r2SCAN+rVV10 gives a neutral Y atom on Al's site in AlN(10-10) clean surface (A = 1.23 nm² per surface cell) an average bond length between Y in the outermost atomic layer and its host neighbors of 2.36 angstrom, an average yttrium–host bond length (yttrium in the second atomic layer) of 2.35 angstrom, a mean host–Y bond length, layer 4 of 2.32 angstrom and a mean distance from yttrium in the sixth atomic layer to its bonded host neighbours of 2.32 angstrom.